Computed values

When CrRh2Cu (space group No. 123) is calculated with r²SCAN, the N_3d(E_F) of Cr in states/(eV·Cr atom) is 0.63, the N_4d(E_F) of Rh in states/(eV·Rh atom) is 0.88 and the N_3d(E_F) of Cu in states/(eV·Cu atom) is 0.29.

We ran r²SCAN on Sc4Pt3In (space group No. 123) and found that its volume-specific absorption cross-section σ_abs/V of a small sphere in H₂O (400–700 nm) is 24 μm²/μm³ and its volume-specific absorption cross-section σ_abs/V of a small sphere in H₂O (700–1350 nm) is 7.6 μm²/μm³.